Task: estimate the SCAN result for the neutral point defect Te(In) in GaIn2Te3 [#164] (24-atom host supercell).
Answer: density of electronic states g(E) within roughly 0.4 eV on either side of the Fermi level 0.420 states/eV per atom